{"formula": "single C atom on a freestanding 1H-MoS2 monolayer with one S vacancy in the top surface", "case": "where it lands from above", "xc": "r2SCAN+rVV10", "harmonic wavenumber ν̃ of the highest-frequency guest mode (rigid membrane) [cm⁻¹]": 623, "harmonic frequency of the adsorbate's 2nd highest mode (frozen substrate) [cm⁻¹]": 621, "wavenumber of the guest's 3rd highest vibration in the harmonic approximation (sheet immobilized) [cm⁻¹]": 560}
{"formula": "dissociation of adsorbed Rh(hfac)(CO)2 into adsorbed Rh(hfac)(CO) and adsorbed CO on Rh(111) carrying 11.4 preadsorbed Al atoms per nm²", "case": "1.57 nm² cell, hfac: hexafluoroacetylacetonate", "xc": "optB88-vdW//rev-vdW-DF2", "remark": "the same calculation in rev-vdW-DF2 missed its lab check on clean surfaces' barriers; the layer has a lower arrangement that the search missed; the surface itself rearranges; the search may have missed a lower arrangement of the layer; it binds differently on the clean surface", "transition-state destabilisation relative to the clean surface, both energies referenced to the gas (positive = less stable) [eV]": -1.98}